K2PaSbO6 [P4/mmm] by r2SCAN → mh* (ab plane) 4.3 m₀, hole effective mass along c 1.8 m₀
LaZn3Ga2 [C2/m] by r2SCAN → Ga 4s orbital occupancy per atom 1.3, centre of gravity of the occupied Ga 4s states with respect to the Fermi energy -6.79 eV, Ga 4p orbital occupancy per atom 3.0, centre of gravity of the occupied Ga 4p states with respect to the Fermi energy -2.82 eV